DD-PBE0 + transition-state theory with r2SCAN prefactors run on interstitial hydrogen in amorphous indium tin zinc oxide (In:Sn:Zn = 4:1:1), 150-atom supercell, sample 3 (remark: a learned potential made the glass; the activation energy is too high, to judge by measurements on In-Ga-Zn oxides) finished: activation energy of the defect's diffusivity (charge +1, 100 to 400 °C) = 1.23 eV, log10 of the diffusivity's Arrhenius prefactor in cm²/s (charge +1, 100 to 400 °C) = -0.8
HSE06 + transition-state theory with r2SCAN prefactors run on interstitial H in non-crystalline In-Ga oxide of metal ratio In:Ga = 1:2, 180-atom supercell, sample 2 (remark: a learned potential made the glass; the activation energy is too high, to judge by measurements) finished: activation energy of the defect's diffusivity (charge +1, 100 to 400 °C) = 1.10 eV, log10 of the diffusivity's Arrhenius prefactor in cm²/s (charge +1, 100 to 400 °C) = -1.9
r2SCAN + transition-state theory run on interstitial H in non-crystalline Sn-Zn oxide of metal ratio Sn:Zn = 1:2, 154-atom supercell, sample 3 (remark: a learned potential made the glass; the activation energy is too high, to judge by measurements on In-Ga-Zn oxides) finished: activation energy of the defect's diffusivity (charge +1, 100 to 400 °C) = 1.09 eV, log10 of the diffusivity's Arrhenius prefactor in cm²/s (charge +1, 100 to 400 °C) = -1.5
r2SCAN + transition-state theory run on interstitial H in amorphous In2O3 (in cells of 150 atoms), 150-atom supercell, sample 1 (remark: a learned potential made the glass; the activation energy is too high, to judge by measurements on In-Ga-Zn oxides) finished: activation energy of the defect's diffusivity (charge +1, 100 to 400 °C) = 1.19 eV, log10 of the diffusivity's Arrhenius prefactor in cm²/s (charge +1, 100 to 400 °C) = -1.6
r2SCAN + transition-state theory run on interstitial hydrogen in amorphous indium tin zinc oxide (In:Sn:Zn = 1:1:1), sample-averaged value (remark: a learned potential made the glass; the activation energy is too high, to judge by measurements on In-Ga-Zn oxides) finished: activation energy of the defect's diffusivity (charge +1, 100 to 400 °C) = 1.23 eV
HSE06 (relaxed in HSE06) + transition-state theory with r2SCAN prefactors run on interstitial hydrogen in amorphous indium hafnium zinc oxide (In:Hf:Zn = 3:1:2), 145-atom supercell, sample 4 (remark: a learned potential made the glass; the activation energy is too high, to judge by measurements on In-Ga-Zn oxides) finished: activation energy of the defect's diffusivity (charge +1, 100 to 400 °C) = 1.17 eV, log10 of the diffusivity's Arrhenius prefactor in cm²/s (charge +1, 100 to 400 °C) = -2.4
HSE06 + transition-state theory with r2SCAN prefactors run on O-site vacancy in 1:2 In:Zn amorphous oxide (cation atomic ratio), 156-atom supercell, sample 5 (remark: a learned potential made the glass; not checked against measurements; corrected for the glass's own relaxation) finished: activation energy of the defect's diffusivity (charge +2, 100 to 400 °C) = 1.48 eV, log10 of the diffusivity's Arrhenius prefactor in cm²/s (charge +2, 100 to 400 °C) = 0.1
HSE06 (relaxed in HSE06) + transition-state theory with r2SCAN prefactors run on interstitial H in non-crystalline In-W oxide of metal ratio In:W = 5:1, 165-atom supercell, sample 3 (remark: a learned potential made the glass; the activation energy is too high, to judge by measurements on In-Ga-Zn oxides) finished: activation energy of the defect's diffusivity (charge +1, 100 to 400 °C) = 1.11 eV, log10 of the diffusivity's Arrhenius prefactor in cm²/s (charge +1, 100 to 400 °C) = -1.7